Calculated properties

Q: What does r2SCAN ΔSCF give for an O atom (of a hydroxyl; neighbours Ga at 1.89 Å (which has 5 O), In at 2.09 Å (5 O); H at 1.013 Å; 1.01 Å from the defect) at an O vacancy holding two H (charge +2; as one H on metal and a hydroxyl; the missing O was bonded to 2 In and 1 Zn; nearest metals In at 2.0 Å, In at 2.3 Å, Zn at 2.7 Å, Ga at 3.4 Å and Ga at 3.6 Å) in InGaZnO4 in the amorphous phase (remark: a learned potential made the glass; the structure isn't a minimum in HSE06; without the cell's charged background, about 0.2 eV higher per unit of positive charge)?
A: The O 1s BE shift vs. mean O BE of the defect-free film is 1.08 eV.